{"compound": "YSc2InN4", "space_group": "P4/mmm", "method": "SOGGA", "lowest optical phonon at the zone centre (negative if imaginary) [cm⁻¹]": -74.06}
{"compound": "SrPd", "space_group": "R-3m", "system": "on the lattice of SrCu", "method": "PET-MAD-S 1.6 (machine-learned potential)", "lowest optical phonon at the zone centre (negative if imaginary) [cm⁻¹]": 32.67}
{"compound": "Ti2VAu", "space_group": "#123", "method": "SevenNet-0 (machine-learned potential)", "lowest optical phonon at the zone centre (negative if imaginary) [cm⁻¹]": 101.5}
{"compound": "ordered Mo0.25W0.75", "space_group": "#71", "system": "biaxially strained by +2% in the (010) plane", "method": "HSE06", "lowest optical phonon at the zone centre (negative if imaginary) [cm⁻¹]": 115.2}
{"compound": "ScIn2N3", "space_group": "#71", "method": "r2SCAN", "lowest optical phonon at the zone centre (negative if imaginary) [cm⁻¹]": 132.6, "mean lattice thermal conductivity at 300 K [W/(m K)]": 13.30, "mean lattice thermal conductivity at 300 K with a single isotope of each element [W/(m K)]": 13.31}
{"compound": "In2AlGaS6", "space_group": "#1", "method": "PET-MAD-S 1.6 (machine-learned potential)", "lowest optical phonon at the zone centre (negative if imaginary) [cm⁻¹]": 54.67}
{"compound": "chalcopyrite CuGaTe2", "space_group": "I-42d", "system": "-0.75% uniaxial strain along [001]", "method": "MACE-MPA-0 (machine-learned potential)", "lowest optical phonon at the zone centre (negative if imaginary) [cm⁻¹]": 60.17}
{"compound": "Rb4SnP2", "space_group": "#166", "method": "SevenNet-0 (machine-learned potential)", "lowest optical phonon at the zone centre (negative if imaginary) [cm⁻¹]": -60.68}